Simulation summary

Mo2GeSi3 in Amm2, (010) surface, 6.8 Å film by GGA-PBEsol -> avg. NN distance rNN 2.560 Å, separation of the film's two opposite outermost atomic planes 4.846 Å, shortest nearest-neighbor distance 2.487 Å
Ag2CuAl2 in Immm, (001) surface, 13.6 Å film by GGA-PBE -> avg. NN distance rNN 2.671 Å, separation of the film's two opposite outermost atomic planes 12.04 Å, shortest nearest-neighbor distance 2.626 Å
Ge2Al2S5 in P-3m1, sheet, 2 layers by rev-vdW-DF2 -> avg. NN distance rNN 2.519 Å, thickness between the outermost atoms 27.10 Å, average interlayer spacing 15.12 Å
MgZn2-type CrBe2, (10-10) facet, slab thickness = 10.9 Å by GGA-PBE (remark: doubtful) -> avg. NN distance rNN 2.169 Å, separation of the film's two opposite outermost atomic planes 9.808 Å, shortest nearest-neighbor distance 2.010 Å
V2NbSi6 in #21, (001) facet, slab thickness = 6.4 Å by GGA-PBEsol -> avg. NN distance rNN 2.502 Å, separation of the film's two opposite outermost atomic planes 4.449 Å, shortest nearest-neighbor distance 2.425 Å
CuNiCo in #107, (110) facet, slab thickness = 7.1 Å by GGA-PBE -> avg. NN distance rNN 2.423 Å, separation of the film's two opposite outermost atomic planes 5.337 Å, shortest nearest-neighbor distance 2.379 Å
Ti2N2O in #36, (110) facet, slab thickness = 5.1 Å by GGA-PBEsol -> avg. NN distance rNN 1.803 Å, separation of the film's two opposite outermost atomic planes 3.266 Å, shortest nearest-neighbor distance 1.761 Å
delafossite CuInO2 in R-3m, (10-10) surface, 4.8 Å film by GGA-PBE -> avg. NN distance rNN 1.895 Å, separation of the film's two opposite outermost atomic planes 4.296 Å, shortest nearest-neighbor distance 1.737 Å